Simulation summary

HSE06 on r2SCAN geometries predicts that an extra Y atom in organosilicate glass (SiCOH) whose bridges are one-quarter CH2 (q = +2, EF = Eg/2 above the VBM, average of the lowest-energy sites of all cells) (remark: not checked against measurements; the glass is a bond-switching model) has an E_sol (ref. free Y atom) of -2.97 eV.
RPBE//rev-vdW-DF2 gives O2 adsorbed on Ru(0001) precovered with 1.9 Me-amd per nm² (1.59 nm² cell, Me-amd: N,N'-dimethylacetamidinate) (remark: the same calculation in rev-vdW-DF2 missed its lab check on clean surfaces; an adsorbed state may be short-lived; only a state on top of the layer, and a chemisorbed one may have been missed) a ΔE_ads (negative for stable adsorption) of -0.17 eV.
ωB97X-D3(BJ) predicts that the transition state of the gas-phase ligand exchange Cu(dmap)2 + SiH2Cl2 → CuH(dmap) + SiHCl2OCH(CH2N(CH3)2)(CH3) (doublet path, step 1 of 2; dmap: 1-dimethylamino-2-propoxide) has an α minus β electron population on the first reactant's atoms of 0.91.
r2SCAN predicts that an O atom (neighbours In at 2.06 Å (which has 5 O), In at 2.09 Å (5 O), In at 2.10 Å (6 O); 2.58 Å from the defect) at an O vacancy holding one H (charge -1; as H on metal; the missing O was bonded to 3 In; nearest metals In at 1.9 Å, In at 2.0 Å, In at 2.4 Å, In at 3.0 Å and Ga at 3.5 Å) in amorphous In-Ga-Zn oxide (In:Ga:Zn = 3:2:1) (remark: not checked against measurements; a learned potential made the glass; metals trap two of the electrons, and in HSE06 such forms are almost never as stable as charge +1; without the cell's charged background, about 0.2 eV higher per unit of positive charge; with the core hole its sign may differ) has an initial-state ΔBE(O 1s) vs. the O mean in the defect-free film of -0.65 eV and an O 1s binding energy shift in the initial-state approximation, relative to the same atom without the defect of -0.43 eV.
r2SCAN-D4//ωB97X-D3(BJ) gives the gas-phase protolysis SiCl(CH3)(OH)2 + H2O → SiCl(OH)3 + CH4 (remark: the same calculation in ωB97M-V missed its lab check on activation energies; a lower saddle may exist) an enthalpic barrier at 298 K from infinitely separated reactants along the singlet reaction path of 135.6 kJ mol⁻¹.
optB88-vdW//rev-vdW-DF2 gives SiHCl2 on EtCp-precovered (1.9 nm⁻²) Co/Si-terminated CoSi(100) (lateral cell area: 1.56 nm²) (remark: the same calculation in rev-vdW-DF2 missed its lab check on clean surfaces) a ΔEf (vs. HCl(g), SiH4(g), H2(g)) of -2.93 eV.
r2SCAN on r2SCAN+rVV10 geometries gives a C atom (bonded to 2 H, N and C; one of 2 alike) of intact adsorbed trimethyl(pyrrolidino)silane on uncovered (111) face of copper (adsorbed at an areal density of 0.67/nm²) an initial-state Bader charge of C (no core hole) of 0.26 e, a Q_Bader of C (final state, incl. core-hole charge) of -0.77 e, an extra electrons in the adsorbate's Bader volumes with the core hole relative to the ground state (overestimate of charge transfer) of 0.34 and a peak-to-peak variation of the initial-state carbon 1s shift among like atoms of 0.05 eV.
r2SCAN on r2SCAN+rVV10 geometries predicts that a C atom (in C6H18N3Sn; bonded to 3 H and N; one of 6 alike) of the adsorbed product of the step Sn(NMe2)4 → Sn(NMe2)3* + NMe2* on pristine p(2×2)-reconstructed Ge(100) with buckled dimers (adsorbed at an areal density of 0.78/nm²) (remark: the product may have lower forms) has an initial-state Bader charge of C (no core hole) of 0.32 e, a Q_Bader of C (final state, incl. core-hole charge) of -0.80 e, an extra electrons in the adsorbate's Bader volumes with the core hole relative to the ground state (overestimate of charge transfer) of 0.26 and a peak-to-peak variation of the initial-state carbon 1s shift among like atoms of 0.19 eV.